crystal; symmetry; system; functional; remark; smallest-magnitude principal value of the ⁶⁹Ga hyperfine tensor [MHz]; intermediate-magnitude principal value of the ⁶⁹Ga hyperfine tensor [MHz]; largest-magnitude principal value of the ⁶⁹Ga hyperfine tensor [MHz]
wurtzite GaN; P63mc; Fe on Ga's site next to Mg on Ga's site, charge 0, spin 2, about Cs symmetry, nucleus: Ga with 4 N at 1.91 to 1.98 Å, 3.21 Å from the atom with the most spin, mean of 2 alike; DFT-HSE06; the isotropic part lacks core polarization; 8.81; 9.51; 12.4